First-principles data

Ga dangling bond (backed by three N) with added SH near the interface of Al2O3 on Al0.25Ga0.75N(0001), distance from interface 1 0.8 Å, within Al0.25Ga0.75N, (0001) Ga-face in contact with Al2O3 by DFT-r2SCAN (remark: one site in one model; the site was built around H, so may be tight; a lower structure may be missing; the passivant also bonds to other atoms; the passivant doesn't stay bonded at the defect; the defect moves or rebonds away from this site; a nearby site is lower; a lower state of another sort isn't counted; its depth differs with its charge; not checked against measurements) -> binding energy (positive if bound) relative to a free SH radical (charge +1 before and after) -0.02 eV